ZnCrF₇ (space group Imma)
functional: r²SCAN+U
density: 3.35 g/cm3
formation energy with respect to competing phases: 11 meV atom⁻¹

Rb2NaMoF6 (space group Fm-3m)
functional: DFT-r2SCAN
density: 4.22 g/cm3
cohesive energy: 4.29 eV/atom
expt.: density 4.13 g/cm³ (elpasolite, powder)

MnHf₃N₃ (space group P4/mmm), wavelength: 633, thickness: 10
functional: r²SCAN, for the best-conducting or the mean polarisation
lowest plasmon energy (best-conducting or mean polarization): 22.36 eV

CaTi2O4-type Fe₃O₄
functional: DFT-r2SCAN
density: 5.72 g/cm3
formation energy with respect to competing phases: 111 meV atom⁻¹
cohesive energy: 5.15 eV/atom
N(EF): 0.24 per eV per atom
expt.: Fe3O4 (Fd-3m): cohesive energy 3364 kJ/mol (298.15 K, atomisation enthalpy at 298 K); Fe3O4 (magnetite, Fd-3m): density 5.2 g/cm³ (synthetic)